| compound | system | theory | shortest Mo(adsorbate)–Mo(surface) bond length [angstrom] | nearest surface Mo distance from adsorbate C [angstrom] | nearest surface Mo distance from adsorbate O [angstrom] | longest Mo-C bond length in the adsorbate [angstrom] | max. C-C bond length (adsorbate) [angstrom] | longest C-O bond length in the adsorbate [angstrom] |
|---|---|---|---|---|---|---|---|---|
| Mo(C₆H₆)(CO)₃ on O/Mo(110) at an O precoverage of 9.1 atoms/nm² | simulation cell of 1.75 nm² in the surface plane | rev-vdW-DF2 | 2.82 | 2.18 | 2.14 | 2.39 | 1.42 | 1.35 |